| compound | system | theory | remark | mean cation Bader charge in cation layer 1 (counted from the surface, mean of both faces) [e] | mean cation Bader charge in cation layer 2 (counted from the surface, mean of both faces) [e] | mean cation Bader charge in cation layer 3 (counted from the surface, mean of both faces) [e] |
|---|---|---|---|---|---|---|
| free-standing (211) slab of antipolar orthorhombic (Pbca) HfO2 with 5 cation layers | Miller indices referred to a 10.0 × 5.2 × 5.0 Å cell, NH substituted for O, 4 per 89 Å² surface cell on each side | r2SCAN+rVV10 | not checked against measurements | 2.59 | 2.66 | 2.66 |
| free-standing (100) slab of antipolar orthorhombic (Pbca) Hf0.5Zr0.5O2 with 6 cation layers | 1 HF adsorbed on each side of the slab per 27 Å² cell, Hf and Zr on alternating planes, indexed to a 10.0 × 5.2 × 5.1 Å bulk cell | r2SCAN+rVV10 | not checked against measurements | 2.65 | 2.66 | 2.67 |